First-principles data

r²SCAN+SOC gives CoPd₈Zn₂ (No. 12) an orbital moments (spins along [0.35 0 1], Co) of 0.080 μB.
r²SCAN+rVV10 shifted to the HSE06 gap gives Cs₈Au₃I₄ (No. 12) a computed onset above band gap of 0.13 eV and an efficiency of an ideal solar cell 0.5 μm thick by direct absorption of 9.9 %.
r2SCAN predicts that the 193Ir Mössbauer spectrum of Na3Cd2IrO6 (C2/m) has a quadrupole splitting (Ir) of 2.25 mm/s, a field gradient Vzz (Ir) of 14.6 ×10²¹ V/m² and a field gradient's asymmetry (Ir) of 0.06.
r2SCAN predicts that CePtAl (No. 62) has a field gradient Vzz (Pt) of 35.9 ×10²¹ V/m², a field gradient's asymmetry (Pt) of 0.07 and a field gradient's asymmetry (Al) of 0.12.